Simulation summary

1. Mo3Ag in P4/mmm: PET-OMat-S (machine-learned potential) (remark: without LO-TO splitting) top optical phonon 242 cm-1